Simulation summary

At the HSE06@PBE level, BaSrLaRuO6 (space group R3) (-1.5% biaxial strain in the (0001) plane) shows a magnetic moment per atom of 0.30 μB/atom.

At the PBE+D3(BJ) level, rhombohedral SnBi2S6 (space group R3) (-1% (0001) biaxial strain) shows a DOS near EF (about ±0.2 eV) of 0.472 states/eV per atom, an E_strain of 1.017 meV atom⁻¹ and a mean in-plane normal stress in the tension-positive convention of -0.680 GPa.

According to DFT-PBE, tetragonal B4SbAs2P (space group P-42m) has a second-order elastic constant C13 of 65.02 GPa, a second-order elastic constant C33 of 250.3 GPa, a second-order elastic constant C44 of 135.2 GPa, a Poisson's ratio (Voigt–Reuss–Hill average) of 0.149, an empirical-model Hv of 17.58 GPa and a longitudinal wave velocity of the polycrystalline aggregate of 7.529 km/s.

According to DFT-PBEsol, tetragonal Ru4RhCoAl6 (space group P4mm) (+2.25% (001) biaxial strain) has a strain perpendicular to the (001) plane of -1.660 %.